{"formula": "tetragonal Li₅PH₂", "sg": "P4/mmm, no. 123", "xc": "DFT (PBE)", "calculated smallest valence-to-conduction band gap at the same k-point [eV]": 0.731}